- Al$_2$GaInO$_6$ (space group R3): MACE-MPA-0 (machine-learned potential) shear modulus (Hill average) 94.74 GPa, Young's modulus (Hill average) 244.7 GPa, highest zone-centre vibration of the computed cell 665.8 cm⁻¹, energy of mixing from InAlO3 and GaAlO3 in the R32 structure 4.377 meV/atom, Poisson's ratio (Hill average) 0.291, longitudinal speed of sound in a polycrystal 7.628 km/s
- Ge$_3$BrI$_5$ (space group P3m1): rVV10 shear modulus (Hill average) 9.60 GPa, Young's modulus (Hill average) 24.85 GPa, elastic constant C11 39.98 GPa, elastic constant C12 14.11 GPa